According to r2SCAN, an interstitial Fe atom in titanium nitride (TiN) (space group Fm-3m) has a QTAIM atomic charge q(Fe) of 0.40 e, a magnetic moment on the Fe atom of 0.0 μB, an Ω$_{rel}$ of 15.6 Å³, a shortest Fe-N interatomic distance of 1.92 Å and a shortest Fe-Ti interatomic distance of 2.13 Å.
According to r²SCAN+rVV10, one Fe atom on free-standing monolayer 1H-WS2 with O in place of one S of the upper face (where it lands from below) has an electrons lost by Fe according to Bader charge analysis of 0.67 e, a Hirshfeld spin moment of Fe of 2.28 μB, a total spin moment M$_{tot}$ of 2 μB, a nearest-neighbour Fe–S distance of 2.14 Å and a nearest-neighbour Fe–W distance of 2.53 Å.